Simulation summary

NiMgTi2O6 (R3) by rigid-ion Morse (force field) → bulk modulus 169 GPa
InAl5P6 (Cm) by GFN1-xTB (tight binding) → bulk modulus 69 GPa
Pt3NiSi4 (Pm) by MACE-MPA-0 (machine-learned potential) → bulk modulus 179 GPa
TiMo6 (Fmmm) by EAM (force field) → bulk modulus 230 GPa